First-principles data

crystal	space group	case	theory	calculated energy band gap [eV]
dicesium plutonium hexachloride	P$\bar{3}$m1, #164	+0.8% biaxial strain in the (11-20) plane	LDA+U	1.7